Simulation summary

Q: What does HSE06 give for carbon on the aluminum site paired with magnesium on the aluminum site in alpha-alumina in R3̄c, #167 (in its lowest form at each charge) (remark: not checked against measurements)?
A: The relaxation volume (charge -1, Fermi level at the valence band top) is 3.9 Å³ and the relaxation volume (charge -1, Fermi level at the conduction band bottom) is -4.3 Å³.

Task: estimate the HSE06 result for Tc on Sn's site in rutile SnO2 in P42/mnm (in its lowest form at each charge) (remark: not checked against measurements).
Answer: relaxation volume (charge 0) -2.9 Å³

Task: estimate the r2SCAN result for magnesium on the copper site paired with sodium on the copper site in cuprite cuprous oxide (in its lowest form at each charge) (remark: not checked against measurements).
Answer: relaxation volume (charge +1, Fermi level at the valence band top) -14.9 Å³, relaxation volume (charge +1, Fermi level at the conduction band bottom) -12.0 Å³, slope of the formation energy with tensile biaxial strain in the (001) plane (charge +1, Fermi level at the valence band top, minimum over orientations) 3 meV/%, slope of the formation energy with tensile biaxial strain in the (001) plane (charge +1, Fermi level at the valence band top, maximum over orientations) 83 meV/%, slope of the formation energy with tensile strain under uniaxial stress along [110] (charge +1, Fermi level at the valence band top, minimum over orientations) -8 meV/% and slope of the formation energy with tensile strain under uniaxial stress along [110] (charge +1, Fermi level at the valence band top, maximum over orientations) 25 meV/%

Task: estimate the HSE06 result for Sc on Zn's site in zinc-blende ZnS in F-43m (in its lowest form at each charge) (remark: not checked against measurements).
Answer: relaxation volume (charge +1, Fermi level at the valence band top) 12.8 Å³, relaxation volume (charge +1, Fermi level at the conduction band bottom) 22.9 Å³, slope of the formation energy with tensile biaxial strain in the (001) plane (charge +1, Fermi level at the valence band top) -49 meV/% and slope of the formation energy with tensile strain under uniaxial stress along [110] (charge +1, Fermi level at the valence band top) -25 meV/%

Task: estimate the r2SCAN result for Al on Hf's site next to W on Hf's site in monoclinic HfO2 in P21/c (in its lowest form at each charge) (remark: not checked against measurements).
Answer: relaxation volume (charge -1, Fermi level at the valence band top) -5.9 Å³ and relaxation volume (charge -1, Fermi level at the conduction band bottom) -6.8 Å³

Q: What does HSE06 give for interstitial Cr in zinc-blende GaAs in F-43m (in the lowest form on its migration path) (remark: the same calculation in r2SCAN missed its lab check)?
A: The relaxation volume (charge +1, Fermi level at the valence band top) is 14.0 Å³ and the relaxation volume (charge +1, Fermi level at the conduction band bottom) is 32.8 Å³.

Task: estimate the r2SCAN result for interstitial S in rhombohedral LaAlO3 in R-3c (in the lowest form on its migration path) (remark: rough, as the host's stress is far from linear; a rival form or path lies close; not checked against measurements).
Answer: relaxation volume (charge +2, Fermi level at the valence band top) 21.9 Å³ and relaxation volume (charge +2, Fermi level at the conduction band bottom) 20.0 Å³

Task: estimate the DD-r2SCAN result for sulfur on the carbon site paired with a silicon-site vacancy in 4H-silicon carbide in P6₃mc, #186 (in its lowest form at each charge) (remark: not checked against measurements).
Answer: relaxation volume (charge -1, Fermi level at the valence band top) 8.1 Å³, relaxation volume (charge -1, Fermi level at the conduction band bottom) 7.6 Å³, slope of the formation energy with tensile biaxial strain in the (001) plane (charge -1, Fermi level at the valence band top) -145 meV/%, slope of the formation energy with tensile strain under uniaxial stress along [100] (charge -1, Fermi level at the valence band top, minimum over orientations) -76 meV/% and slope of the formation energy with tensile strain under uniaxial stress along [100] (charge -1, Fermi level at the valence band top, maximum over orientations) -35 meV/%

Task: estimate the r2SCAN result for vanadium on the gallium site in beta-gallium oxide (in its lowest form at each charge) (remark: not checked against measurements).
Answer: relaxation volume (charge 0) 1.7 Å³

Task: estimate the DD-r2SCAN result for Zr on Ga's site in zinc-blende GaP in F-43m (in its lowest form at each charge) (remark: not checked against measurements).
Answer: relaxation volume (charge 0) 13.2 Å³, slope of the formation energy with tensile biaxial strain in the (001) plane (charge 0, minimum over orientations) -102 meV/%, slope of the formation energy with tensile biaxial strain in the (001) plane (charge 0, maximum over orientations) -53 meV/%, slope of the formation energy with tensile strain under uniaxial stress along [110] (charge 0, minimum over orientations) -50 meV/% and slope of the formation energy with tensile strain under uniaxial stress along [110] (charge 0, maximum over orientations) -26 meV/%

Q: What does r2SCAN give for technetium on the germanium site in rutile germanium dioxide (in its lowest form at each charge) (remark: not checked against measurements)?
A: The relaxation volume (charge +1, Fermi level at the valence band top) is 4.8 Å³ and the relaxation volume (charge +1, Fermi level at the conduction band bottom) is 13.0 Å³.

Q: What does r2SCAN give for aluminum on the yttrium site paired with an oxygen-site vacancy in cubic yttrium oxide in Ia3̄, #206 (in its lowest form at each charge) (remark: not checked against measurements)?
A: The relaxation volume (charge +2, Fermi level at the valence band top) is -12.2 Å³, the relaxation volume (charge +2, Fermi level at the conduction band bottom) is -3.5 Å³, the slope of the formation energy with tensile biaxial strain in the (001) plane (charge +2, Fermi level at the valence band top, minimum over orientations) is 108 meV/%, the slope of the formation energy with tensile biaxial strain in the (001) plane (charge +2, Fermi level at the valence band top, maximum over orientations) is 117 meV/%, the slope of the formation energy with tensile strain under uniaxial stress along [110] (charge +2, Fermi level at the valence band top, minimum over orientations) is 3 meV/% and the slope of the formation energy with tensile strain under uniaxial stress along [110] (charge +2, Fermi level at the valence band top, maximum over orientations) is 91 meV/%.

Q: What does r2SCAN give for B migration by the interstitial mechanism in Ta2N in P-31m (at rest B takes a site of N and pushes that atom out, at the highest saddle for diffusion in three dimensions, B next to 5 Ta, host N displaced off the lattice sites) (remark: rough, from a coarse k-mesh)?
A: The relaxation volume is 8.8 Å³.

Task: estimate the r2SCAN result for a nickel-vacancy complex in α-titanium (in the lowest form on its migration path) (remark: a rival form or path lies close; the same calculation in PBEsol missed its lab check).
Answer: relaxation volume -13.9 Å³

Task: estimate the DD-r2SCAN result for Mo on C's site in C in Fd-3m (in its lowest form at each charge).
Answer: relaxation volume (charge +1, Fermi level at the valence band top) 14.1 Å³, relaxation volume (charge +1, Fermi level at the conduction band bottom) 15.0 Å³, slope of the formation energy with tensile biaxial strain in the (001) plane (charge +1, Fermi level at the valence band top, minimum over orientations) -795 meV/%, slope of the formation energy with tensile biaxial strain in the (001) plane (charge +1, Fermi level at the valence band top, maximum over orientations) -623 meV/%, slope of the formation energy with tensile strain under uniaxial stress along [110] (charge +1, Fermi level at the valence band top, minimum over orientations) -393 meV/% and slope of the formation energy with tensile strain under uniaxial stress along [110] (charge +1, Fermi level at the valence band top, maximum over orientations) -308 meV/%

Task: estimate the r2SCAN result for magnesium on the gallium site paired with zinc on the gallium site in alpha-gallium nitride (in its lowest form at each charge) (remark: the pair may not be bound; not checked against measurements).
Answer: relaxation volume (charge -2, Fermi level at the valence band top) 5.1 Å³, relaxation volume (charge -2, Fermi level at the conduction band bottom) -6.3 Å³, slope of the formation energy with tensile biaxial strain in the (001) plane (charge -2, Fermi level at the valence band top) -53 meV/%, slope of the formation energy with tensile strain under uniaxial stress along [100] (charge -2, Fermi level at the valence band top, minimum over orientations) -19 meV/% and slope of the formation energy with tensile strain under uniaxial stress along [100] (charge -2, Fermi level at the valence band top, maximum over orientations) -16 meV/%

Q: What does HSE06 give for carbon on the oxygen site paired with tungsten on the hafnium site in ordered Hf₀.₅Zr₀.₅O₂ in Pc, #7 (an ordered alloy, in its lowest form at each charge) (remark: not checked against measurements)?
A: The relaxation volume (charge 0) is -0.4 Å³, the slope of the formation energy with tensile biaxial strain in the (001) plane (charge 0) is 0 meV/% and the slope of the formation energy with tensile strain under uniaxial stress along [100] (charge 0) is -8 meV/%.

Q: What does HSE06 give for sulfur on the oxygen site paired with the oxygen self-interstitial in α-quartz silica (in its lowest form at each charge) (remark: not checked against measurements)?
A: The relaxation volume (charge +1, Fermi level at the valence band top) is 35.5 Å³ and the relaxation volume (charge +1, Fermi level at the conduction band bottom) is 52.3 Å³.

Task: estimate the RPBE result for germanium on the zirconium site paired with a zirconium-site vacancy in B1 zirconium nitride (in the lowest form on its migration path) (remark: a rival form or path lies close; not checked against measurements).
Answer: relaxation volume -1.4 Å³

Q: What does r2SCAN give for S on O's site next to a vacancy of O in hexagonal La2O3 in P-3m1 (in the lowest form on its migration path) (remark: not checked against measurements)?
A: The relaxation volume (charge +2, Fermi level at the valence band top) is 22.3 Å³ and the relaxation volume (charge +2, Fermi level at the conduction band bottom) is 22.9 Å³.

Task: estimate the HSE06 result for vanadium (V, which isn't a vacancy) on Zn's site in wurtzite ZnO in P63mc (in its lowest form at each charge) (remark: not checked against measurements).
Answer: relaxation volume (charge +3, Fermi level at the valence band top) 15.2 Å³, relaxation volume (charge +3, Fermi level at the conduction band bottom) 23.0 Å³, slope of the formation energy with tensile biaxial strain in the (001) plane (charge +3, Fermi level at the valence band top) -197 meV/% and slope of the formation energy with tensile strain under uniaxial stress along [100] (charge +3, Fermi level at the valence band top) -55 meV/%

Q: What does r2SCAN give for nitrogen on the phosphorus site paired with phosphorus on the indium site in zinc-blende indium phosphide in F4̄3m, #216 (in its lowest form at each charge)?
A: The relaxation volume (charge 0) is -27.4 Å³, the slope of the formation energy with tensile biaxial strain in the (001) plane (charge 0) is 106 meV/%, the slope of the formation energy with tensile strain under uniaxial stress along [110] (charge 0, minimum over orientations) is -10 meV/% and the slope of the formation energy with tensile strain under uniaxial stress along [110] (charge 0, maximum over orientations) is 115 meV/%.

Task: estimate the HSE06 result for beryllium on the aluminum site paired with an aluminum-site vacancy in 2H-aluminum nitride (in its lowest form at each charge) (remark: the spin is unsure; the pair may not be bound; not checked against measurements).
Answer: relaxation volume (charge -2, Fermi level at the valence band top) 1.2 Å³, relaxation volume (charge -2, Fermi level at the conduction band bottom) -12.8 Å³, slope of the formation energy with tensile biaxial strain in the (001) plane (charge -2, Fermi level at the valence band top) -239 meV/%, slope of the formation energy with tensile strain under uniaxial stress along [100] (charge -2, Fermi level at the valence band top, minimum over orientations) -102 meV/% and slope of the formation energy with tensile strain under uniaxial stress along [100] (charge -2, Fermi level at the valence band top, maximum over orientations) -76 meV/%

Q: What does DD-r2SCAN give for silicon on the hafnium site paired with an oxygen-site vacancy in hafnium silicate in I4₁/amd, #141 (in its lowest form at each charge) (remark: not checked against measurements)?
A: The relaxation volume (charge +2, Fermi level at the valence band top) is -10.6 Å³, the relaxation volume (charge +2, Fermi level at the conduction band bottom) is -2.8 Å³, the slope of the formation energy with tensile biaxial strain in the (001) plane (charge +2, Fermi level at the valence band top) is 414 meV/%, the slope of the formation energy with tensile strain under uniaxial stress along [100] (charge +2, Fermi level at the valence band top, minimum over orientations) is 76 meV/% and the slope of the formation energy with tensile strain under uniaxial stress along [100] (charge +2, Fermi level at the valence band top, maximum over orientations) is 316 meV/%.